Computed values

crystal & space group & system & method & remark & result \\
\hline
CaTiGe$_2$O$_7$ & C2, No. 5 & - & HSE & - & theoretical max. energy gap near E$_F$ 4.949 eV; theoretical energy gap between occupied and unoccupied states 4.949 eV \\
Pt2SSe2Te & P21 & sheet, 1 layer & rVV10 & doubtful & ionization potential 5.70 eV \\
Ba$_3$Au(110) slab & Cmcm, No. 63 & 4.2 Å film & r2SCAN+rVV10 & - & surface formation energy 0.46 J m⁻² \\
TiSnPtS$_6$ & Cm, No. 8 & two-dimensional (2D) nanosheet, 1 layer & r2SCAN+rVV10 & - & cleaving energy 0.30 J m⁻² \\
CoNi$_2$Sn$_4$ & R$\bar{3}$m, No. 166 & - & WC & - & density of states within about 0.4 eV of the Fermi energy 0.569 states/eV per atom \\
Co$_3$Zn & R$\bar{3}$m, No. 166 & - & SevenNet-l3i5 (machine-learned potential) & - & G$_{Hill}$ 58.26 GPa; modulus of elasticity (Hill average) 157.0 GPa; C$_{11}$ 294.1 GPa; C$_{12}$ 169.3 GPa; C$_{13}$ 89.04 GPa; C$_{33}$ 274.6 GPa \\
In$_2$ZrSe$_3$ & P2$_1$/m, No. 11 & two-dimensional (2D) nanosheet, 2 layers & HLE17 & - & E$_{vac}$ − E$_{CBM}$ 4.69 eV \\
MgScCu$_2$Ga$_2$ & P$\bar{3}$m1, No. 164 & neutral magnesium-site vacancy, 36-atom cell, from the pure elements & r2SCAN+rVV10 & - & formation energy 2.04 eV \\
Au$_3$Bi$_5$Sb & P31m, No. 157 & neutral boron at an interstitial site, 27-atom cell, from the pure elements & GGA-PBEsol & - & formation energy 1.91 eV \\
Ge2ZnO2Cl2 & P-1 & - & rev-vdW-DF2 & doubtful & hole effective mass (harmonic mean over directions) 1.464 m0 \\
Fr$_2$RbGaF$_6$ & Fm$\bar{3}$m, No. 225 & - & HSE & - & unit-cell parameter a 9.323 angstrom \\
Ti$_4$CoSn(101) slab & P4/mcc, No. 124 & 4.0 Å film & r²SCAN & - & workfunction 4.15 eV \\
K$_3$F$_2$Br & Immm, No. 71 & - & r²SCAN & - & formation energy from the elements -2.62 eV per atom \\
Ba3Ti2MnO9 & P-3m1 & - & r²SCAN & - & maximum local spin moment 2.627 Bohr magnetons \\
Ga$_6$Sn(101) slab & P4/nbm, No. 125 & 7.1 Å film & HSE & doubtful: it includes the strain energy of another functional's geometry & surface formation energy 0.49 J m⁻² \\
Ga$_3$Al$_5$P$_5$As$_3$ & Cm, No. 8 & silicon replacing gallium (site 3 of 3), 1 in 6 & r2SCAN+SOC & - & substitution energy 1.64 eV \\